With ωB97X-D3(BJ), we obtain for the transition state of the gas-phase reaction HfCpCl3 + SiF(OH)(OSiH3)2 → Hf(OSiF(OSiH3)2)CpCl2 + HCl (singlet path; second reactant: a molecular model of a silanol beside a fluoride; surface modeled: silica) a d(H–Cl) of the forming bond of 1.40 angstrom and a H–Cl Mayer bond order (forming bond) of 0.71.
Calculations on the reactant complex (RC) of the protolysis ZrCl$_4$(g) + N$_2$H$_4$(g) → Zr(NH$_2$NH)Cl$_3$(g) + HCl(g) (spin-zero state) with ωB97X-D3(BJ) yield a d(H–Cl) for the bond formed by the reaction of 2.80 angstrom and a H-Cl Mayer bond order (bond formed by the reaction) of 0.00.
Calculations on the transition state for gas-phase addition of HCl to MoOF$_4$ to form Mo(OH)ClF$_4$ (on the S = 0 spin surface) with ωB97X-D3(BJ) yield a breaking hydrogen–chlorine bond distance of 1.56 angstrom, a bond order (Mayer) of the H–Cl bond undergoing cleavage of 0.48, a d(Mo–Cl) of the forming bond of 2.57 angstrom, a Mo–Cl Mayer bond order (forming bond) of 0.69, a d(H–O) of the forming bond of 1.21 angstrom and a H–O Mayer bond order (forming bond) of 0.43.
With ωB97X-D3(BJ), we obtain for the transition state of the gas-phase reaction HfCp2Cl2 + SiH3OH → Hf(OSiH3)Cp2Cl + HCl (singlet path; second reactant: a molecular model of a lone silanol, in its smallest model; surface modeled: silica) a d(H–Cl) of the forming bond of 1.63 angstrom and a H–Cl Mayer bond order (forming bond) of 0.45.
Calculations on the transition state of the gas-phase protolysis BCl3 + HI → BCl2I + HCl (singlet path) with ωB97X-D3(BJ) yield a d(H–Cl) of the forming bond of 1.57 angstrom and a H–Cl Mayer bond order (forming bond) of 0.43.
Calculations on the pre-reactive complex for HfCl$_4$ + Si(OH)(CH$_3$)(OSiH$_3$)$_2$ → Hf(OSi(CH$_3$)(OSiH$_3$)$_2$)Cl$_3$ + HCl (gas phase) (singlet; second reactant: a molecular model of a silanol beside a methyl; surface modeled: a low-k organosilicate) with ωB97X-D3(BJ) yield a d(H–Cl) for the bond formed by the reaction of 2.63 angstrom and a H-Cl Mayer bond order (bond formed by the reaction) of 0.00.
Calculations on the pre-reactive complex for WCl$_5$ + Si(OH)(NH$_2$)$_3$ → W(OSi(NH$_2$)$_3$)Cl$_4$ + HCl (gas phase) (doublet; second reactant: a molecular model of a silanol on nitride; surface modeled: silicon nitride) with ωB97X-D3(BJ) yield a d(H–Cl) for the bond formed by the reaction of 2.48 angstrom and a H-Cl Mayer bond order (bond formed by the reaction) of 0.04.
With ωB97X-D3(BJ), we obtain for the reactant complex of the gas-phase reaction HfCpCl3 + Si(OOH)(OSiH3)3 → Hf(OOSi(OSiH3)3)CpCl2 + HCl (singlet; second reactant: a molecular model of a hydroperoxide; surface modeled: silica) a d(H–Cl) for the bond formed by the reaction of 2.14 angstrom and a H-Cl Mayer bond order (bond formed by the reaction) of 0.11.